C14H11N5 [P-1] by r²SCAN+rVV10 -> mean Bader basin volume (C) 9.3 Å³, mean Bader basin volume (H) 6.2 Å³, mean Bader basin volume (N) 16.4 Å³
C12H12Cl4N2O2U [P-1] by r²SCAN+rVV10 -> mean Bader basin volume (N) 13.3 Å³, mean Bader basin volume (H) 5.2 Å³, mean Bader basin volume (U) 16.1 Å³, mean Bader basin volume (C) 10.4 Å³, mean Bader basin volume (O) 16.5 Å³, mean Bader basin volume (Cl) 34.4 Å³